Calculated properties

Formula & Space group & Case & Method & Remark & Result \\
\hline
Ni1 Pt5 & - & (010)-oriented film, about 12 Å thick & PBEsol+DMFT & - & largest local d moment surviving at long times in the paramagnet 0.498 μ_B; maximum equal-time d-shell moment 1.059 μ_B; quasiparticle mass enhancement 1.377 \\
Co3 Hf1 Zr2 & No. 164 & - & PBEsol+DMFT & - & largest local d moment surviving at long times in the paramagnet 0.576 μ_B; maximum equal-time d-shell moment 1.521 μ_B \\
full-Heusler MnCo₂Si & - & Ti(Co), 1 in 16 & PBEsol+DMFT & - & largest local d moment surviving at long times in the paramagnet 3.305 μ_B; maximum equal-time d-shell moment 3.506 μ_B \\
Co4 Rh3 Ti1 & No. 25 & - & PBEsol+DMFT & - & largest local d moment surviving at long times in the paramagnet 0.989 μ_B; maximum equal-time d-shell moment 1.697 μ_B; quasiparticle mass enhancement 1.935 \\
Ca2 Ni1 Rh3 & No. 166 & Co(Ni), 1 in 4 & PBEsol+DMFT & - & largest local d moment surviving at long times in the paramagnet 0.982 μ_B; maximum equal-time d-shell moment 1.637 μ_B \\
C2 In2 V1 Zr3 & No. 156 & - & PBEsol+DMFT & - & largest local d moment surviving at long times in the paramagnet 0.388 μ_B; maximum equal-time d-shell moment 1.885 μ_B \\
W3VS5Se3 & Pm & - & PBEsol+DMFT & - & largest local d moment surviving at long times in the paramagnet 0.313 μ_B; maximum equal-time d-shell moment 1.814 μ_B \\
Ag1 Cu2 O4 & No. 2 & - & PBEsol+DMFT & - & largest local d moment surviving at long times in the paramagnet 0.216 μ_B; maximum equal-time d-shell moment 0.837 μ_B \\
CoPtNi2Al4 & I4/mmm & neutral Co-on-Pt antisite, 32-atom cell & PBEsol+DMFT & - & largest local d moment surviving at long times in the paramagnet 0.492 μ_B; maximum equal-time d-shell moment 1.387 μ_B \\
FeCoSi & P-62m & (10-10) surface, 10.1 Å film & PBEsol+DMFT & - & largest local d moment surviving at long times in the paramagnet 2.013 μ_B; maximum equal-time d-shell moment 2.394 μ_B; quasiparticle mass enhancement 3.470 \\
Cr1 Zn4 & - & (110)-oriented film, about 13 Å thick ({210} on the underlying cubic axes), with Cu for the outermost Zn & PBEsol+DMFT & - & largest local d moment surviving at long times in the paramagnet 3.839 μ_B; maximum equal-time d-shell moment 3.980 μ_B \\
Ge1 Mn1 Sc1 & No. 139 & Hf(Sc), 1 in 10 & PBEsol+DMFT & - & largest local d moment surviving at long times in the paramagnet 3.317 μ_B; maximum equal-time d-shell moment 3.530 μ_B \\
Al1 Ga2 Mn3 & No. 65 & - & PBEsol+DMFT & - & largest local d moment surviving at long times in the paramagnet 2.728 μ_B; maximum equal-time d-shell moment 3.089 μ_B \\
Al1 B3 Co8 & No. 89 & - & PBEsol+DMFT & - & largest local d moment surviving at long times in the paramagnet 0.481 μ_B; maximum equal-time d-shell moment 1.492 μ_B; quasiparticle mass enhancement 1.827 \\
Ba2 Cu4 O8 Y1 & No. 65 & Li(Cu) (site 1 of 2), 25% Li & PBEsol+DMFT & - & largest local d moment surviving at long times in the paramagnet 0.370 μ_B; maximum equal-time d-shell moment 0.948 μ_B \\
Au1 O2 Pd1 & No. 194 & - & PBEsol+DMFT & - & largest local d moment surviving at long times in the paramagnet 0.666 μ_B; maximum equal-time d-shell moment 1.299 μ_B \\
MnCoTe2 & P-4m2 & sheet, 1 layer & PBEsol+DMFT & - & largest local d moment surviving at long times in the paramagnet 3.189 μ_B; maximum equal-time d-shell moment 3.434 μ_B \\
FeIr3 & Pm-3m & - & PBEsol+DMFT & - & largest local d moment surviving at long times in the paramagnet 0.774 μ_B; maximum equal-time d-shell moment 2.010 μ_B \\
C1 Cr1 Ga1 Ta1 & No. 187 & neutral V(Cr), 32-atom cell & PBEsol+DMFT & - & largest local d moment surviving at long times in the paramagnet 0.753 μ_B; maximum equal-time d-shell moment 2.102 μ_B \\
CoCuAl2 & Cmme & - & PBEsol+DMFT & - & largest local d moment surviving at long times in the paramagnet 0.066 μ_B; maximum equal-time d-shell moment 1.326 μ_B; quasiparticle mass enhancement 1.217 \\
Ir1 Mn3 & No. 221 & neutral Mn(Ir), 32-atom cell & PBEsol+DMFT & - & largest local d moment surviving at long times in the paramagnet 3.706 μ_B; maximum equal-time d-shell moment 3.841 μ_B \\
Ir1 W1 & - & (110)-oriented film, about 8 Å thick ({100} on the underlying cubic axes), with Ni for the outermost Ir & PBEsol+DMFT & - & largest local d moment surviving at long times in the paramagnet 0.065 μ_B; maximum equal-time d-shell moment 1.032 μ_B; quasiparticle mass enhancement 1.089 \\
FeCu3O6 & Cmmm & N substituting for O (4-fold site), 1 in 18 & PBEsol+DMFT & not the ground state & largest local d moment surviving at long times in the paramagnet 3.917 μ_B; maximum equal-time d-shell moment 4.025 μ_B \\
Co2 Cu1 Ge2 & No. 13 & - & PBEsol+DMFT & - & largest local d moment surviving at long times in the paramagnet 0.224 μ_B; maximum equal-time d-shell moment 1.377 μ_B \\
Ir1 Mg4 Rh1 Sn2 & No. 187 & - & PBEsol+DMFT & - & largest local d moment surviving at long times in the paramagnet 0.021 μ_B; maximum equal-time d-shell moment 1.008 μ_B \\
Co1 Cu1 Sn2 & No. 187 & (112̄0)-oriented surface, 6.0 Å film & PBEsol+DMFT & - & largest local d moment surviving at long times in the paramagnet 0.614 μ_B; maximum equal-time d-shell moment 1.488 μ_B; quasiparticle mass enhancement 1.561 \\
Ge1 Ni5 & No. 65 & (100)-oriented surface, 3.5 Å film & PBEsol+DMFT & - & largest local d moment surviving at long times in the paramagnet 0.384 μ_B; maximum equal-time d-shell moment 1.023 μ_B; quasiparticle mass enhancement 2.470 \\
Ir2RhCo4Ni & P4/mmm & - & PBEsol+DMFT & - & largest local d moment surviving at long times in the paramagnet 0.684 μ_B; maximum equal-time d-shell moment 1.640 μ_B \\
Co8Au & I4/mmm & - & PBEsol+DMFT & - & largest local d moment surviving at long times in the paramagnet 0.882 μ_B; maximum equal-time d-shell moment 1.644 μ_B; quasiparticle mass enhancement 2.370 \\
Ca1 Mn3 O12 V4 & No. 204 & - & PBEsol+DMFT & - & largest local d moment surviving at long times in the paramagnet 3.958 μ_B; maximum equal-time d-shell moment 4.027 μ_B \\
half-Heusler HfRhAs & No. 216 & neutral V(Hf), 24-atom cell & PBEsol+DMFT & - & largest local d moment surviving at long times in the paramagnet 0.090 μ_B; maximum equal-time d-shell moment 1.121 μ_B \\
Fe3 Ni1 Ta2 & No. 166 & - & PBEsol+DMFT & - & largest local d moment surviving at long times in the paramagnet 0.746 μ_B; maximum equal-time d-shell moment 1.913 μ_B \\